[r2SCAN+rVV10] antipolar orthorhombic (Pbca) Hf0.5Zr0.5O2 with Sc on 6.25% of the cation sites and compensating vacancies on 1.56% of the O sites, clamped to the polar phase's (111) plane at -3% biaxial strain, in its own lowest orientation, one quasi-random Hf15Zr15Sc2O63 cell: effective coordination number of oxygen = 3.4, average bond distance of O to its bonded neighbors = 2.114 Å
[r2SCAN+rVV10] polar orthorhombic (Pca21) Hf0.5Zr0.5O2 with Y on 6.25% of the cation sites and compensating vacancies on 1.56% of the O sites, (111) film, in-plane biaxial strain +3%, a single quasi-random Hf15Zr15Y2O63 configuration: effective coordination number of oxygen = 3.3, average bond distance of O to its bonded neighbors = 2.151 Å